DFT results

We ran ωB97X-D3(BJ) on the gas-phase abstraction Ru(Me-amd)2(CO)2 + CH3 → Ru(CH3NC(CH3)NCH2)(Me-amd)(CO)2 + CH4 (Me-amd: N,N'-dimethylacetamidinate) and found that its length of the reacting C–H bond in the first reactant is 1.10 Å, its MBO of the reacting C–H bond in reactant 1 is 0.96, its q_Hirshfeld(Ru) in the first reactant is 0.42 e and its Hirshfeld partial charge on C at the reaction center of the first reactant is -0.07 e. We ran ωB97X-D3(BJ) on the reactant complex of the gas-phase abstraction Co(EtCp)2 + H → Co(cyclo[C(CHCH3)CHCHCHCH])(EtCp) + H2 (spin triplet) and found that its r_C–H (bond cleaved in the reaction) is 1.10 Å, its Mayer bond order for the carbon–hydrogen bond that undergoes cleavage in the reaction is 0.94, its H–H distance (bond formed in the reaction) is 2.83 Å and its Mayer bond index for the H-H bond formed by the reaction is 0.00. We ran ωB97X-D3(BJ) on the transition state of the gas-phase abstraction MoH2(EtCp)2 + OH → MoH2(cyclo[C(CHCH3)CHCHCHCH])(EtCp) + H2O (doublet PES) and found that its interatomic distance R(C-H) of the cleaving bond is 1.39 Å, its bond order (Mayer) of the C–H bond undergoing cleavage is 0.51, its r(O–H) for the bond being formed is 1.22 Å and its MBO of the forming O–H bond is 0.47. We ran ωB97X-D3(BJ) on the reactant complex for gas-phase oxidative addition of CH4 to IrCl(CO)2 to give IrH(CH3)Cl(CO)2 (spin multiplicity 1) and found that its r_C–H (bond cleaved in the reaction) is 1.12 Å, its Mayer bond order for the carbon–hydrogen bond that undergoes cleavage in the reaction is 0.87, its d(Ir–C) for the bond formed by the reaction is 2.43 Å, its MBO of the Ir–C bond that forms in the reaction is 0.23, its d(Ir–H) for the bond formed by the reaction is 2.08 Å and its MBO of the Ir–H bond that forms in the reaction is 0.13. We ran ωB97X-D3(BJ) on the gas-phase abstraction Si(CH3)3(N(CH3)2) + Br → Si(CH3)3(N(CH2)(CH3)) + HBr and found that its length of the reacting C–H bond in the first reactant is 1.10 Å, its MBO of the reacting C–H bond in reactant 1 is 0.96 and its Hirshfeld partial charge on C at the reaction center of the first reactant is -0.07 e. We ran ωB97X-D3(BJ) on the transition state of the gas-phase abstraction Nb((CH3)3CN)(N(CH3)2)3 + OH → Nb(CH3C(CH2)(CH3)N)(N(CH3)2)3 + H2O (doublet PES) and found that its interatomic distance R(C-H) of the cleaving bond is 1.23 Å, its bond order (Mayer) of the C–H bond undergoing cleavage is 0.67, its r(O–H) for the bond being formed is 1.31 Å and its MBO of the forming O–H bond is 0.39. We ran ωB97X-D3(BJ) on the gas-phase abstraction Rh(EtCp)(chd) + Br → Rh(cyclo[CH2CHCHCHCHCH])(EtCp) + HBr (chd: 1,3-cyclohexadiene) and found that its length of the reacting C–H bond in the first reactant is 1.11 Å, its MBO of the reacting C–H bond in reactant 1 is 0.94, its q_Hirshfeld(Rh) in the first reactant is 0.33 e and its Hirshfeld partial charge on C at the reaction center of the first reactant is -0.08 e. When the gas-phase abstraction Co(Me-amd)2 + CH3 → Co(CH3NC(CH3)NCH2)(Me-amd) + CH4 (Me-amd: N,N'-dimethylacetamidinate) is calculated with ωB97X-D3(BJ), the length of the reacting C–H bond in the first reactant is 1.10 Å, the MBO of the reacting C–H bond in reactant 1 is 0.96, the q_Hirshfeld(Co) in the first reactant is 0.37 e and the Hirshfeld partial charge on C at the reaction center of the first reactant is -0.07 e. We ran ωB97X-D3(BJ) on the reactant complex of the gas-phase abstraction Ir(Me-amd)(CO)2 + H → Ir(CH3NC(CH3)NCH2)(CO)2 + H2 (doublet; Me-amd: N,N'-dimethylacetamidinate) and found that its r_C–H (bond cleaved in the reaction) is 1.11 Å, its Mayer bond order for the carbon–hydrogen bond that undergoes cleavage in the reaction is 0.95, its H–H distance (bond formed in the reaction) is 3.43 Å and its Mayer bond index for the H-H bond formed by the reaction is 0.00. When the Hf(CH3O)3(HCHO) + HF abstraction channel of the gas-phase F + Hf(CH3O)4 reaction is calculated with ωB97X-D3(BJ), the length of the reacting C–H bond in the first reactant is 1.10 Å, the MBO of the reacting C–H bond in reactant 1 is 0.98, the q_Hirshfeld(Hf) in the first reactant is 0.88 e and the Hirshfeld partial charge on C at the reaction center of the first reactant is -0.03 e. We ran ωB97X-D3(BJ) on the gas-phase oxidative addition Ir(Me-amd)(CO)2 + CH4 → IrH(Me-amd)(CH3)(CO)2 (Me-amd: N,N'-dimethylacetamidinate) and found that its r(C···H) in the product (cleaved bond) is 2.57 Å, its Mayer's bond order for the ruptured carbon-hydrogen bond in the reaction product is 0.04, its distance between the newly bonded Ir and C atoms in the product is 2.12 Å, its Mayer bond index for the Ir-C bond formed in the product is 0.87, its distance between the newly bonded Ir and H atoms in the product is 1.59 Å and its Mayer bond index for the Ir-H bond formed in the product is 0.88. When the entrance complex for the Nb(CH3O)4(HCHO) + HCl abstraction channel of the gas-phase Cl + Nb(CH3O)5 reaction (doublet state) is calculated with ωB97X-D3(BJ), the r_C–H (bond cleaved in the reaction) is 1.10 Å, the Mayer bond order for the carbon–hydrogen bond that undergoes cleavage in the reaction is 0.96, the d(Cl–H) for the bond formed by the reaction is 2.78 Å and the MBO of the Cl–H bond that forms in the reaction is 0.00. When Ir(hfac)(CO) + CH4 → IrH(hfac)(CH3)(CO) (gas phase, oxidative addition) (hfac: hexafluoroacetylacetonate) is calculated with ωB97X-D3(BJ), the r(C···H) in the product (cleaved bond) is 2.55 Å, the Mayer's bond order for the ruptured carbon-hydrogen bond in the reaction product is 0.03, the distance between the newly bonded Ir and C atoms in the product is 2.05 Å, the Mayer bond index for the Ir-C bond formed in the product is 1.01, the distance between the newly bonded Ir and H atoms in the product is 1.53 Å and the Mayer bond index for the Ir-H bond formed in the product is 0.97.